Crystal  Space group  System  Method  Remark  Result  measured
monoclinic HfZrTi2Si4  Pm  +0.5% equibiaxial strain in (001)  DFT-PBE  -  average DOS within approximately ±0.2 eV of the Fermi level 0.294 states/eV per atom; E_strained − E_unstrained 0.625 meV atom⁻¹; average in-plane stress (tensile positive) 1.303 GPa  -
tetragonal SnZn3O4  P4/mmm  -  DFT-PBE  -  average DOS within approximately ±0.2 eV of the Fermi level 0.091 states/eV per atom  -
tetragonal Cu2NF  P-4m2  at 10 GPa  revPBE+D3  -  average DOS within approximately ±0.2 eV of the Fermi level 0.304 states/eV per atom; Fermi velocity averaged over the Fermi surface 3.504 10⁵ m/s  -
trigonal VWS3Te  P3m1  -  DFT-r2SCAN  -  average DOS within approximately ±0.2 eV of the Fermi level 0.272 states/eV per atom; spin polarization ratio near the Fermi energy -62.48 %; max. atomic spin moment m_s 0.931 μB  -
ReMoSe4  -  atomically thin sheet  DFT-r2SCAN  -  average DOS within approximately ±0.2 eV of the Fermi level 0.503 states/eV per atom  -
orthorhombic VSi  Cmmm  -  DFT-PBE  -  average DOS within approximately ±0.2 eV of the Fermi level 0.715 states/eV per atom; Fermi velocity averaged over the Fermi surface 4.474 10⁵ m/s  -
hcp lanthanum  P6_3/mmc  uniaxial [11-20] strain of -1.2%  DFT-PBEsol  -  average DOS within approximately ±0.2 eV of the Fermi level 1.815 states/eV per atom; Fermi velocity averaged over the Fermi surface 3.634 10⁵ m/s; E_strained − E_unstrained 0.373 meV atom⁻¹; σ (uniaxial, tension positive) -0.372 GPa  -
1T-nickel ditelluride  -  -  DFT (LDA)  -  average DOS within approximately ±0.2 eV of the Fermi level 0.508 states/eV per atom; Fermi velocity averaged over the Fermi surface 6.310 10⁵ m/s  -
Ga2Se3  R-3m  -  PBE+D3(BJ)  -  average DOS within approximately ±0.2 eV of the Fermi level 0.188 states/eV per atom  -
LuScMn2O6  P-3m1  -  DFT (LDA)  -  average DOS within approximately ±0.2 eV of the Fermi level 0.147 states/eV per atom; spin polarization ratio near the Fermi energy -30.73 %; max. atomic spin moment m_s 3.107 μB  -
tetragonal Nb2Cu  P4/mmm  -  DFT-r2SCAN  -  average DOS within approximately ±0.2 eV of the Fermi level 0.623 states/eV per atom; Fermi velocity averaged over the Fermi surface 4.859 10⁵ m/s  -
NiAs-type chromium antimonide  -  NSP calculation  DFT-r2SCAN  -  average DOS within approximately ±0.2 eV of the Fermi level 1.090 states/eV per atom; total energy with respect to the ferromagnetically initialized calculation 1150 meV per Cr atom  -
MoAl3  I4/mmm  +1.6% uniaxial strain along [110], other dimensions held  DFT (LDA)  -  average DOS within approximately ±0.2 eV of the Fermi level 0.802 states/eV per atom; Fermi velocity averaged over the Fermi surface 2.897 10⁵ m/s  -
trigonal V2SSe3  P3m1  at the lattice parameters of W2SSe3  DFT-PBE  -  average DOS within approximately ±0.2 eV of the Fermi level 0.304 states/eV per atom; spin polarization ratio near the Fermi energy -28.63 %; max. atomic spin moment m_s 1.226 μB  -
hexagonal OsSi (osmium monosilicide)  P6_3/mmc  wurtzite input cell  DFT-r2SCAN  doubtful  average DOS within approximately ±0.2 eV of the Fermi level 0.385 states/eV per atom  -
tetragonal MoPtSi  I4mm  at the lattice parameters of MoGeSi  DFT (LDA)  -  average DOS within approximately ±0.2 eV of the Fermi level 0.856 states/eV per atom; Fermi velocity averaged over the Fermi surface 3.950 10⁵ m/s  -
monoclinic Ag4PdNiSn2  Pm  -  DFT-PBE  -  average DOS within approximately ±0.2 eV of the Fermi level 0.429 states/eV per atom  -
hexagonal Ta4GeAlC2  P-6m2  -  LAK  -  average DOS within approximately ±0.2 eV of the Fermi level 0.369 states/eV per atom  -
W2MoGe2Si4  C2/m  -  DFT (LDA)  -  average DOS within approximately ±0.2 eV of the Fermi level 0.122 states/eV per atom  -
Fe3CoNi2  P4/mmm  +1% biaxial strain in the (001) plane  DFT-PBE  -  average DOS within approximately ±0.2 eV of the Fermi level 0.868 states/eV per atom; spin polarization ratio near the Fermi energy -60.66 %; max. atomic spin moment m_s 2.689 μB; E_strained − E_unstrained 1.451 meV atom⁻¹; average in-plane stress (tensile positive) 1.759 GPa  -
β-tin Si  I41/amd  -  DFT-r2SCAN  -  average DOS within approximately ±0.2 eV of the Fermi level 0.329 states/eV per atom; Fermi velocity averaged over the Fermi surface 13.17 10⁵ m/s; modulus of rigidity (Hill average) 52.20 GPa; isotropic Young's modulus in the Voigt–Reuss–Hill (VRH) scheme 135.1 GPa; energy relative to the Cmcm phase 319.9 meV atom⁻¹; Poisson's ratio from the Hill-averaged bulk and shear moduli 0.294  Si (Fd-3m): Young's modulus = 160 GPa (298 K); Si (diamond, Fd-3m): Poisson's ratio = 0.22 (single crystal); Si (phase not stated): shear modulus = 66.5 GPa (isotropic average)
monoclinic SbGaSe2Te  Cm  uniaxial [001] strain of +1.2%  PBE+D3(BJ)  -  average DOS within approximately ±0.2 eV of the Fermi level 0.183 states/eV per atom; E_strained − E_unstrained 0.614 meV atom⁻¹; σ (uniaxial, tension positive) 0.649 GPa  -
Ni5Al3  Cmmm  -3% biaxial strain in the (001) plane  DFT-PBEsol  doubtful: the k-mesh, or the interpolation on it, may be too coarse  average DOS within approximately ±0.2 eV of the Fermi level 0.489 states/eV per atom  -
VTiCN  P4/mmm  +2.4% shear strain between [001] and [110]  DFT (LDA)  -  average DOS within approximately ±0.2 eV of the Fermi level 0.513 states/eV per atom; Fermi velocity averaged over the Fermi surface 5.017 10⁵ m/s; E_strained − E_unstrained 3.360 meV atom⁻¹; τ 5.065 GPa  -
trigonal HgS (mercury sulfide)  P3_121  -  DFT-PBEsol  -  average DOS within approximately ±0.2 eV of the Fermi level 0.369 states/eV per atom  -
orthorhombic FeCoMnNi  Pmmm  uniaxial [100] strain of -1%  DFT-PBE  -  average DOS within approximately ±0.2 eV of the Fermi level 1.340 states/eV per atom; Fermi velocity averaged over the Fermi surface 2.611 10⁵ m/s; spin polarization ratio near the Fermi energy 36.63 %; max. atomic spin moment m_s 1.645 μB  -
Cd2Au  I4/mcm  -  PBE+D3(BJ)  -  average DOS within approximately ±0.2 eV of the Fermi level 0.349 states/eV per atom  -
monoclinic In2Sb2SeTe5  Cm  -  revPBE+D3  doubtful  average DOS within approximately ±0.2 eV of the Fermi level 0.227 states/eV per atom  -
Ge3Sn  P3m1  -  DFT-PBEsol  -  average DOS within approximately ±0.2 eV of the Fermi level 0.096 states/eV per atom  -
orthorhombic BaMgGa4  Pmmm  -  DFT-PBE  -  average DOS within approximately ±0.2 eV of the Fermi level 0.457 states/eV per atom  -
monoclinic Co2Ag3Cu  P2/m  -  DFT-PBEsol  -  average DOS within approximately ±0.2 eV of the Fermi level 0.919 states/eV per atom; spin polarization ratio near the Fermi energy -67.17 %; max. atomic spin moment m_s 1.720 μB  -
As3Se2S  P-3m1  at 10 GPa  DFT (LDA)  -  average DOS within approximately ±0.2 eV of the Fermi level 0.454 states/eV per atom  -